| compound | symmetry | system | theory | remark | result |
|---|---|---|---|---|---|
| HZO | Cmmm | As on the O site (AsO), occupying the 4g lattice site, which has 1 hafnium and 2 zirconium nearest neighbours at 2.10 Å on average, grown to best favour this defect, with arsenic and oxygen chemical potentials of 0 eV and -4.18 eV measured from their elemental values | r²SCAN with HSE06 band edges | an unsure finite-size correction; the host itself is unstable; the chemical potentials are unsure; not checked against measurements | ΔEf(q = +5) with the Fermi energy at the VBM -9.89 eV |
| amorphous HfO2 between W(110) electrodes with 6.2 more O per nm² | - | model's only W atom bonded to eight W, one Hf and one O in the electrode in a stack | PBEsol on r²SCAN geometries | atoms' shifts narrowly missed their lab check; one small model of the interface; the stack has a lower, rebuilt form | W 4f binding-energy shift in the initial-state approximation with respect to the mean peak position in the electrode interior -0.26 eV |